Simulation summary

| formula | symmetry | functional | result |
|---|---|---|---|
| As₂CaNiRh | P4/nmm | r2SCAN | formation energy from the elements -0.8 eV/atom |
| Sr2Pb2CuFeO6 | Pmc21 | r²SCAN+U | average Sr Bader charge 1.61 e; average Pb Bader charge 1.16 e; average Cu Bader charge 0.54 e; average Fe Bader charge 1.88 e; average O Bader charge -1.32 e |
| C₁₄H₁₄IN₃ | P-1 | r²SCAN+rVV10 | formation energy from the elements 0.0 eV/atom |
| CsO₈P₂Ru | R-3 | r2SCAN | mn* parallel to the (001) plane 1.8 m_e |
| Na(H2SO4)3(HSO4) | P1 | r²SCAN+rVV10 | in-plane electron effective mass 0.58 m_e; n-type DOS effective mass 0.56 m_e; effective conduction band density of states (300 K) 1.1e+19 per cm³; spacing of the two lowest CBs 1.62 eV; effective hole mass for density of states calculations 23 m_e; Nv at 300 K 2.7e+21 per cm³ |
| Ni₁₅Si₄Zn | P4/mmm | r2SCAN | Bader volume averaged over Ni sites 10.5 Å³; Bader volume averaged over Zn sites 10.3 Å³; Bader volume averaged over Si sites 10.7 Å³ |
| GeMgSc | P-62m | r2SCAN | absolute value of the nuclear quadrupole coupling constant of magnesium 2.29 MHz; highest-frequency Mg NQR line 0.641 MHz |
| In₂Se₂Te | C2/m | r²SCAN+rVV10 | elastic constant C46 0.1 GPa |
| Au₃Ca₂GaZn₄ | P-4m2 | r2SCAN | ρ × λ (worst axis) 29.0 ×10⁻¹⁶ Ω m² |
| K₄La₃NpS₈ | R-3m | r²SCAN+rVV10 | Nv at 300 K 2.5e+20 per cm³; energy separation to the next valence band of the same spin 0.00 eV; ΔE to VB top of opposite spin 1.73 eV |
| Heusler Co₂SnTi | - | r2SCAN | abs. cross section per particle volume (small sphere in water, 400–700 nm) 8.0 μm²/μm³; abs. cross section per particle volume (small sphere in water, 700–1350 nm) 2.2 μm²/μm³ |
| MnRhO4 | P21/c | r²SCAN+U | ρ × λ (worst axis) 162 ×10⁻¹⁶ Ω m²; transport spin polarisation 100 % |
| Ir₂Mg₂RuSc₅ | P4/mbm | r2SCAN | volume per atom 20 Å³ per atom |
| Hg₂La | P6/mmm | r2SCAN | electronic density of states at the Fermi level N(EF) 0.69 per eV per atom |
| Ag₂AlInLa₄ | R-3m | r2SCAN | electronic density of states at the Fermi level N(EF) 0.84 per eV per atom |
| Ag₂NpS₆Sc₂ | C2/m | r2SCAN | distance to the convex hull 21 meV atom⁻¹; cohesive energy of the solid 4.79 eV/atom; crystal density 5.00 g/cc; formation energy E_f calculated with spin–orbit coupling (SOC) -1.528 eV/atom |